Simulation summary

Zn5AlSeTe5 in P1, #1 (far configuration) was studied in AM05 (remark: doubtful: it includes the strain energy of another functional's geometry), where its E_int of the pair (< 0 for attraction) equals 0.119 eV.